Computed values

When Ba6Bi2SbI3 (space group #12) is calculated with r²SCAN+rVV10, the Sb 5s electron count per atom (filled states) is 1.8, the mean energy of the filled antimony 5s states measured from the valence band edge is -7.35 eV, the Sb 5p electron count per atom (filled states) is 5.0, the mean energy of the filled antimony 5p states measured from the valence band edge is -0.55 eV, the I 5p electron count per atom (filled states) is 5.7 and the mean energy of the filled iodine 5p states measured from the valence band edge is -3.82 eV. When C6H13Cl2Fe2NO11 (space group #9) is calculated with r²SCAN+U+rVV10, the C 2p electron count per atom (filled states) is 2.3, the mean energy of the filled carbon 2p states measured from the valence band edge is -5.01 eV, the O 2p electron count per atom (filled states) is 4.8, the mean energy of the filled oxygen 2p states measured from the valence band edge is -3.58 eV, the Cl 3p electron count per atom (filled states) is 5.6 and the mean energy of the filled chlorine 3p states measured from the valence band edge is -0.97 eV.